Calculated properties

## 4H-SiC, substitutional N impurity at the C site adjacent to a substitutional N impurity at the C site, in its lowest form at each charge
DD-r²SCAN results
remark: the pair may not be bound; not checked against measurements
relaxation volume ΔV_rel of the +2 charge state, Fermi energy at the valence band edge: -5.4 Å^3
relaxation volume in charge state +2 with the Fermi level at the conduction band minimum: -4.4 Å^3
rate of change of the formation energy with equibiaxial tensile strain in (001), charge +2, Fermi level at the top of the valence band: 64 meV/%
lowest slope of formation energy vs. tensile strain among defect orientations, uniaxial stress along [100], charge +2, Fermi level at the valence band maximum: 22 meV/%
maximum strain derivative of the defect formation energy over orientations, uniaxial tension along [100], charge state +2, Fermi level at the VBM: 28 meV/%

## monoclinic HfO2 in #14, substitutional In impurity at the Hf site adjacent to a substitutional S impurity at the O site, in its lowest form at each charge
DD-r²SCAN results
remark: not checked against measurements
relaxation volume ΔV_rel of the +1 charge state, Fermi energy at the valence band edge: 9.0 Å^3
relaxation volume in charge state +1 with the Fermi level at the conduction band minimum: 10.2 Å^3
rate of change of the formation energy with equibiaxial tensile strain in (001), charge +1, Fermi level at the top of the valence band: -229 meV/%
rate of change of formation energy with axial tensile strain, stress applied along [100] only, charge +1, electron chemical potential at the valence band maximum: -54 meV/%